{"formula": "vacancy of oxygen at the 180-degree domain wall on (010) in polar orthorhombic (Pca21) ZrO2", "case": "with the tetragonal pattern kept and the polar layers in register, charge 0, defect at (0.25, 0.75, 0.25) of the non-polar parent's cell, 3-fold O site, one defect per 54 Å² of wall, wall moving with oxygen staying in its cation tetrahedron", "xc": "HSE06 on r²SCAN+rVV10 geometries", "remark": "not checked against measurements", "ΔE‡ of the domain-wall step through the defect, easier direction [eV]": 0.021, "migration barrier for the domain-wall step through the defect, harder direction [eV]": 0.144, "overall energy barrier for the domain wall to pass the defect, easier direction [eV]": 0.231, "E_a for domain-wall motion past the defect (overall, hard direction) [eV]": 0.232, "domain-wall motion barrier without the defect, for the same wall area [eV]": 0.041}
{"formula": "180° domain wall on (010) in ferroelectric orthorhombic Pca2_1 Hf0.5Zr0.5O2 with H substituted for O at the wall", "case": "with the tetragonal pattern reversed and the polar layers in register, which is locally Pbca, cations ordered in planes that alternate along c, charge +1, defect at (0.25, 0.75, 0.25) of the non-polar parent's cell, 3-fold O site, one defect per 53 Å² of wall, wall moving with oxygen crossing the cation plane", "xc": "HSE06 on r²SCAN+rVV10 geometries", "remark": "not checked against measurements; uncorrected for its images' field, which can attract the wall", "ΔE‡ of the domain-wall step through the defect, easier direction [eV]": 0.816, "migration barrier for the domain-wall step through the defect, harder direction [eV]": 0.914, "overall energy barrier for the domain wall to pass the defect, easier direction [eV]": 0.999, "E_a for domain-wall motion past the defect (overall, hard direction) [eV]": 1.001}
{"formula": "substitutional Y on the Hf site with a paired O vacancy at the 180° domain boundary on the (010) plane in polar Pca2₁ Hf0.5Zr0.5O2", "case": "with the tetragonal pattern reversed and the polar layers in register, which is locally Pbca, cations ordered in planes that alternate along c, charge +1, defect at (0, 0, 0) and (0.25, -0.25, 0.25) of the non-polar parent's cell, 3-fold O site, one defect per 53 Å² of wall, wall moving with oxygen crossing the cation plane", "xc": "r²SCAN on r²SCAN+rVV10 geometries", "remark": "not checked against measurements; uncorrected for its images' field, which can attract the wall", "ΔE‡ of the domain-wall step through the defect, easier direction [eV]": 0.928, "migration barrier for the domain-wall step through the defect, harder direction [eV]": 1.036, "overall energy barrier for the domain wall to pass the defect, easier direction [eV]": 1.001, "E_a for domain-wall motion past the defect (overall, hard direction) [eV]": 1.036}
{"formula": "wurtzite AlN with B replacing Al at the 180° domain wall on (21-30)", "case": "an IDB* with a kink every 2½ cells, whose step moves those kinks, charge 0, one defect per 123 Å² of wall", "xc": "r²SCAN on r²SCAN+rVV10 geometries", "remark": "not checked against measurements", "ΔE‡ of the domain-wall step through the defect, easier direction [eV]": 1.245, "migration barrier for the domain-wall step through the defect, harder direction [eV]": 1.245, "overall energy barrier for the domain wall to pass the defect, easier direction [eV]": 1.742, "E_a for domain-wall motion past the defect (overall, hard direction) [eV]": 1.743, "domain-wall motion barrier without the defect, for the same wall area [eV]": 1.519}
{"formula": "substitutional Sr on the Pb site at the 180° domain wall lying in the (100) plane of tetragonal PbTiO3", "case": "with a and b clamped to SrTiO3, charge 0, defect at (0, 0, 0) of the non-polar parent's cell, one defect per 65 Å² of wall, wall moving held flat", "xc": "PBEsol on r²SCAN+rVV10 geometries", "remark": "not checked against measurements", "ΔE‡ of the domain-wall step through the defect, easier direction [eV]": 0.259, "migration barrier for the domain-wall step through the defect, harder direction [eV]": 0.357, "overall energy barrier for the domain wall to pass the defect, easier direction [eV]": 0.418, "E_a for domain-wall motion past the defect (overall, hard direction) [eV]": 0.425, "domain-wall motion barrier without the defect, for the same wall area [eV]": 0.317}
{"formula": "180° domain wall on (010) in ferroelectric orthorhombic Pca2_1 HfO2 with H substituted for O at the wall", "case": "with the tetragonal pattern kept and the polar layers in register, charge +1, defect at (0.25, 0.75, 0.25) of the non-polar parent's cell, 3-fold O site, one defect per 53 Å² of wall, wall moving with oxygen staying in its cation tetrahedron", "xc": "PBEsol on r²SCAN+rVV10 geometries", "remark": "not checked against measurements; uncorrected for its images' field, which can attract the wall", "ΔE‡ of the domain-wall step through the defect, easier direction [eV]": 0.118, "migration barrier for the domain-wall step through the defect, harder direction [eV]": 0.118, "overall energy barrier for the domain wall to pass the defect, easier direction [eV]": 0.279, "E_a for domain-wall motion past the defect (overall, hard direction) [eV]": 0.282}
{"formula": "Er-on-Li substitutional defect at the 180° ferroelectric domain wall parallel to (11-20) in R3c LiNbO3", "case": "the Y wall, charge +2, defect at (0.25, 0.25, 0.25) of the non-polar parent's rhombohedral cell, one defect per 82 Å² of wall", "xc": "HSE06 on r²SCAN+rVV10 geometries", "remark": "not checked against measurements; uncorrected for its images' field, which can attract the wall", "ΔE‡ of the domain-wall step through the defect, easier direction [eV]": 0.102, "migration barrier for the domain-wall step through the defect, harder direction [eV]": 0.104, "overall energy barrier for the domain wall to pass the defect, easier direction [eV]": 0.251, "E_a for domain-wall motion past the defect (overall, hard direction) [eV]": 0.252}
{"formula": "Sc in place of Hf at the 180° domain wall on (010) in polar orthorhombic (Pca21) HfO2", "case": "with the tetragonal pattern reversed and the polar layers in register, which is locally Pbca, charge -1, defect at (0, 0, 0) of the non-polar parent's cell, one defect per 53 Å² of wall, wall moving with oxygen crossing the cation plane", "xc": "r²SCAN on r²SCAN+rVV10 geometries", "remark": "not checked against measurements; uncorrected for its images' field, which can attract the wall", "ΔE‡ of the domain-wall step through the defect, easier direction [eV]": 0.938, "migration barrier for the domain-wall step through the defect, harder direction [eV]": 0.941, "overall energy barrier for the domain wall to pass the defect, easier direction [eV]": 0.938, "E_a for domain-wall motion past the defect (overall, hard direction) [eV]": 0.941}
{"formula": "180° domain wall on (010) in ferroelectric orthorhombic Pca2_1 HfO2 with Si substituted for Hf at the wall", "case": "with the tetragonal pattern reversed and the polar layers in register, which is locally Pbca, charge 0, defect at (0, 0, 0) of the non-polar parent's cell, one defect per 106 Å² of wall, wall moving with oxygen crossing the cation plane", "xc": "PBEsol on r²SCAN+rVV10 geometries", "remark": "not checked against measurements", "ΔE‡ of the domain-wall step through the defect, easier direction [eV]": 0.947, "migration barrier for the domain-wall step through the defect, harder direction [eV]": 1.316, "overall energy barrier for the domain wall to pass the defect, easier direction [eV]": 1.731, "E_a for domain-wall motion past the defect (overall, hard direction) [eV]": 1.739, "domain-wall motion barrier without the defect, for the same wall area [eV]": 1.488}
{"formula": "substitutional Zr on the Ti site at the 180° domain wall lying in the (110) plane of tetragonal PbTiO3", "case": "with a and b clamped to SrTiO3, charge 0, defect at (0.5, 0.5, 0.5) of the non-polar parent's cell, one defect per 91 Å² of wall", "xc": "HSE06 on r²SCAN+rVV10 geometries", "remark": "not checked against measurements; may not be converged with the cell's length", "ΔE‡ of the domain-wall step through the defect, easier direction [eV]": 0.152, "migration barrier for the domain-wall step through the defect, harder direction [eV]": 0.153, "overall energy barrier for the domain wall to pass the defect, easier direction [eV]": 0.537, "E_a for domain-wall motion past the defect (overall, hard direction) [eV]": 0.537, "domain-wall motion barrier without the defect, for the same wall area [eV]": 0.432}
{"formula": "wurtzite GaN with Ti replacing Ga at the 180° domain wall on (10-10)", "case": "the zigzag inversion boundary IDB*, charge +1, one defect per 99 Å² of wall, wall moving held flat", "xc": "r²SCAN+rVV10", "remark": "not checked against measurements; uncorrected for its images' field, which can attract the wall", "ΔE‡ of the domain-wall step through the defect, easier direction [eV]": 3.048, "migration barrier for the domain-wall step through the defect, harder direction [eV]": 3.091, "overall energy barrier for the domain wall to pass the defect, easier direction [eV]": 3.578, "E_a for domain-wall motion past the defect (overall, hard direction) [eV]": 3.597}
{"formula": "a proton bound to O at the 180° domain wall on (100) in polar orthorhombic (Pca21) ZrO2", "case": "with the tetragonal pattern reversed and the polar layers in register, charge +1, defect at (0.25, 0.75, 0.25) of the non-polar parent's cell, 3-fold O site, one defect per 51 Å² of wall, wall moving with oxygen crossing the cation plane", "xc": "r²SCAN+rVV10", "remark": "not checked against measurements; uncorrected for its images' field, which can attract the wall", "ΔE‡ of the domain-wall step through the defect, easier direction [eV]": 0.000, "migration barrier for the domain-wall step through the defect, harder direction [eV]": 0.175, "overall energy barrier for the domain wall to pass the defect, easier direction [eV]": 0.392, "E_a for domain-wall motion past the defect (overall, hard direction) [eV]": 0.399}
{"formula": "wurtzite AlN with Ce replacing Al at the 180° domain wall on (11-20)", "case": "the armchair inversion boundary, charge +1, one defect per 107 Å² of wall, wall moving held flat", "xc": "r²SCAN on r²SCAN+rVV10 geometries", "remark": "not checked against measurements; uncorrected for its images' field, which can attract the wall", "ΔE‡ of the domain-wall step through the defect, easier direction [eV]": 1.597, "migration barrier for the domain-wall step through the defect, harder direction [eV]": 1.597, "overall energy barrier for the domain wall to pass the defect, easier direction [eV]": 2.126, "E_a for domain-wall motion past the defect (overall, hard direction) [eV]": 2.145}
{"formula": "wurtzite GaN with Ca replacing Ga at the 180° domain wall on (21-30)", "case": "an IDB* with a kink every 2½ cells, whose step moves those kinks, charge -1, one defect per 87 Å² of wall", "xc": "HSE06 on r²SCAN+rVV10 geometries", "remark": "not checked against measurements; uncorrected for its images' field, which can attract the wall", "ΔE‡ of the domain-wall step through the defect, easier direction [eV]": 0.903, "migration barrier for the domain-wall step through the defect, harder direction [eV]": 0.920, "overall energy barrier for the domain wall to pass the defect, easier direction [eV]": 1.391, "E_a for domain-wall motion past the defect (overall, hard direction) [eV]": 1.457}
{"formula": "a vacancy of Ga paired with O in place of N at the 180° domain wall on (10-10) in wurtzite GaN", "case": "the zigzag inversion boundary IDB*, charge -2, defect at (0.333, 0.667, 0) and (0.333, 0.667, -0.5) of the non-polar parent's cell, one defect per 99 Å² of wall, wall moving held flat", "xc": "LDA on r²SCAN+rVV10 geometries", "remark": "not checked against measurements; the defect partly reverses its neighbours; uncorrected for its images' field, which can attract the wall", "ΔE‡ of the domain-wall step through the defect, easier direction [eV]": 2.150, "migration barrier for the domain-wall step through the defect, harder direction [eV]": 2.714, "overall energy barrier for the domain wall to pass the defect, easier direction [eV]": 3.723, "E_a for domain-wall motion past the defect (overall, hard direction) [eV]": 4.756}
{"formula": "180° domain wall on (010) in ferroelectric orthorhombic Pca2_1 ZrO2 with Al substituted for Zr at the wall", "case": "with the tetragonal pattern reversed and the polar layers in register, which is locally Pbca, charge -1, defect at (0, 0, 0) of the non-polar parent's cell, one defect per 54 Å² of wall, wall moving with oxygen crossing the cation plane", "xc": "PBEsol on r²SCAN+rVV10 geometries", "remark": "not checked against measurements; uncorrected for its images' field, which can attract the wall", "ΔE‡ of the domain-wall step through the defect, easier direction [eV]": 0.504, "migration barrier for the domain-wall step through the defect, harder direction [eV]": 0.700, "overall energy barrier for the domain wall to pass the defect, easier direction [eV]": 0.839, "E_a for domain-wall motion past the defect (overall, hard direction) [eV]": 0.857}
{"formula": "wurtzite ZnO with Be replacing Zn at the 180° domain wall on (21-30)", "case": "an IDB* with a kink every 2½ cells, whose step moves those kinks, charge 0, one defect per 89 Å² of wall", "xc": "PBEsol on r²SCAN+rVV10 geometries", "remark": "not checked against measurements", "ΔE‡ of the domain-wall step through the defect, easier direction [eV]": 0.673, "migration barrier for the domain-wall step through the defect, harder direction [eV]": 0.674, "overall energy barrier for the domain wall to pass the defect, easier direction [eV]": 0.673, "E_a for domain-wall motion past the defect (overall, hard direction) [eV]": 0.686, "domain-wall motion barrier without the defect, for the same wall area [eV]": 0.482}
{"formula": "180° domain wall on (100) in ferroelectric orthorhombic Pca2_1 Hf0.5Zr0.5O2 with La substituted for Hf at the wall", "case": "with the tetragonal pattern kept and the polar layers in register, cations ordered in planes that alternate along c, charge -1, defect at (0, 0, 0) of the non-polar parent's cell, one defect per 51 Å² of wall, wall moving with oxygen staying in its cation tetrahedron", "xc": "r²SCAN on r²SCAN+rVV10 geometries", "remark": "not checked against measurements; the fixed cell favours places midway through a step; depends on the cell's width; uncorrected for its images' field, which can attract the wall", "ΔE‡ of the domain-wall step through the defect, easier direction [eV]": 0.000, "migration barrier for the domain-wall step through the defect, harder direction [eV]": 0.000, "overall energy barrier for the domain wall to pass the defect, easier direction [eV]": 0.394, "E_a for domain-wall motion past the defect (overall, hard direction) [eV]": 0.395}
{"formula": "wurtzite AlN with Si replacing Al at the 180° domain wall on (10-10)", "case": "the zigzag inversion boundary IDB*, charge +1, one defect per 93 Å² of wall, wall moving held flat", "xc": "r²SCAN on r²SCAN+rVV10 geometries", "remark": "not checked against measurements; uncorrected for its images' field, which can attract the wall", "ΔE‡ of the domain-wall step through the defect, easier direction [eV]": 3.601, "migration barrier for the domain-wall step through the defect, harder direction [eV]": 3.733, "overall energy barrier for the domain wall to pass the defect, easier direction [eV]": 3.640, "E_a for domain-wall motion past the defect (overall, hard direction) [eV]": 3.733}
{"formula": "substitutional Ta on the Ti site at the 180° domain wall lying in the (100) plane of tetragonal BaTiO3", "case": "with a and b clamped to SrTiO3, charge +1, defect at (0.5, 0.5, 0.5) of the non-polar parent's cell, one defect per 65 Å² of wall, wall moving held flat", "xc": "r²SCAN on r²SCAN+rVV10 geometries", "remark": "not checked against measurements; uncorrected for its images' field, which can attract the wall", "ΔE‡ of the domain-wall step through the defect, easier direction [eV]": 0.211, "migration barrier for the domain-wall step through the defect, harder direction [eV]": 0.211, "overall energy barrier for the domain wall to pass the defect, easier direction [eV]": 0.318, "E_a for domain-wall motion past the defect (overall, hard direction) [eV]": 0.318}
{"formula": "a vacancy of O at the 180° domain wall on (010) in polar orthorhombic (Pca21) HfO2", "case": "with the tetragonal pattern reversed and the polar layers in register, which is locally Pbca, charge 0, defect at (0.25, 0.25, 0.25) of the non-polar parent's cell, 4-fold O site, one defect per 53 Å² of wall, wall moving with oxygen crossing the cation plane", "xc": "HSE06 on r²SCAN+rVV10 geometries", "remark": "not checked against measurements", "ΔE‡ of the domain-wall step through the defect, easier direction [eV]": 0.970, "migration barrier for the domain-wall step through the defect, harder direction [eV]": 0.971, "overall energy barrier for the domain wall to pass the defect, easier direction [eV]": 0.970, "E_a for domain-wall motion past the defect (overall, hard direction) [eV]": 0.977, "domain-wall motion barrier without the defect, for the same wall area [eV]": 0.930}
{"formula": "Ag-on-Li substitutional defect at the 180° ferroelectric domain wall parallel to (11-20) in R3c LiNbO3", "case": "the Y wall, charge 0, defect at (0.25, 0.25, 0.25) of the non-polar parent's rhombohedral cell, one defect per 82 Å² of wall", "xc": "PBEsol on r²SCAN+rVV10 geometries", "remark": "not checked against measurements", "ΔE‡ of the domain-wall step through the defect, easier direction [eV]": 0.049, "migration barrier for the domain-wall step through the defect, harder direction [eV]": 0.140, "overall energy barrier for the domain wall to pass the defect, easier direction [eV]": 0.272, "E_a for domain-wall motion past the defect (overall, hard direction) [eV]": 0.273, "domain-wall motion barrier without the defect, for the same wall area [eV]": 0.172}
{"formula": "wurtzite AlN with Y on an Al site and O on an N site, paired, at the 180° domain wall on (10-10)", "case": "the zigzag inversion boundary IDB*, charge +1, defect at (0.333, 0.667, 0) and (0.333, 0.667, -0.5) of the non-polar parent's cell, one defect per 93 Å² of wall, wall moving held flat", "xc": "HSE06 on r²SCAN+rVV10 geometries", "remark": "not checked against measurements; uncorrected for its images' field, which can attract the wall", "ΔE‡ of the domain-wall step through the defect, easier direction [eV]": 3.555, "migration barrier for the domain-wall step through the defect, harder direction [eV]": 3.763, "overall energy barrier for the domain wall to pass the defect, easier direction [eV]": 3.743, "E_a for domain-wall motion past the defect (overall, hard direction) [eV]": 3.763}
{"formula": "substitutional Fe on the Ti site at the 180° domain wall lying in the (100) plane of tetragonal BaTiO3", "case": "with a and b clamped to SrTiO3, charge -1, defect at (0.5, 0.5, 0.5) of the non-polar parent's cell, one defect per 65 Å² of wall, wall moving held flat", "xc": "HSE06 on r²SCAN+rVV10 geometries", "remark": "not checked against measurements; uncorrected for its images' field, which can attract the wall; may not be converged with the cell's length", "ΔE‡ of the domain-wall step through the defect, easier direction [eV]": 0.234, "migration barrier for the domain-wall step through the defect, harder direction [eV]": 0.235, "overall energy barrier for the domain wall to pass the defect, easier direction [eV]": 0.425, "E_a for domain-wall motion past the defect (overall, hard direction) [eV]": 0.426}